Computed values

Task: estimate the RPBE result for the silicon-containing Σ = 3 (111)[1-10] symmetrical tilt (coherent twin) boundary in face-centred cubic Al (1.21 solutes per nm² of boundary) (remark: the same calculation in r2SCAN missed its lab check; the solute's site lies off the boundary plane).
Answer: minimum segregation energy over all sites, relative to the most stable bulk Al site (negative if bound) -0.02 eV